otherwise clean Si(001)-(2×1) surface, reaction H* + H* → H2(g) (recombinative desorption) at the two atoms of one dimer (Si-H and Ge-H), 2.36 nm² simulation cell
functional: transition-state theory on rev-vdW-DF2//r²SCAN+rVV10
remark: r2SCAN+rVV10 missed its lab check on barriers; a higher saddle may lie on the way; other bonds change too; the surface rearranged as it relaxed
log10 of the rate constant of crossing the barrier in s⁻¹ (400 °C): 0.4
log10 of the rate constant of crossing the barrier in s⁻¹ (600 °C): 3.4
log10 of the rate constant of crossing the barrier in s⁻¹ (800 °C): 5.3
log10 of the rate constant of crossing the barrier in s⁻¹ (1000 °C): 6.6

α-cristobalite SiO2(101) terminated by 4.9 non-geminal single silanol groups per nm², reaction O-MoOCl3* + H2O → O-MoOCl2(OH)* + HCl (co-reactant's ligand exchange; following O-H* + MoOCl4 → O-MoOCl3* + HCl; the grafted Mo is bonded to one O of the surface), 1.63 nm² simulation cell
functional: transition-state theory on ωB97M-V//r²SCAN+rVV10
remark: r2SCAN+rVV10 missed its lab check on barriers; the products lie above the transition state
log10 of the rate constant of crossing the barrier in s⁻¹ (from the adsorbed state, 300 °C): 6.6
log10 of the rate constant of crossing the barrier in s⁻¹ (from the adsorbed state, 400 °C): 7.4

otherwise hydrogen-covered silicon (110) surface, reaction SiH2CH3* → SiH* + CH4(g) (elimination from an adsorbed fragment; the group's CH3 leaves with one of its own H atoms) at two bonded surface atoms (Si-SiH2CH3 and Si-H), 1.25 nm² simulation cell
functional: transition-state theory on RPBE//r²SCAN+rVV10
remark: not checked against measurements
log10 of the rate constant of crossing the barrier in s⁻¹ (from the start of the path, 400 °C): -5.7
log10 of the rate constant of crossing the barrier in s⁻¹ (from the start of the path, 600 °C): -1.3
log10 of the rate constant of crossing the barrier in s⁻¹ (from the start of the path, 800 °C): 1.6
log10 of the rate constant of crossing the barrier in s⁻¹ (from the start of the path, 1000 °C): 3.5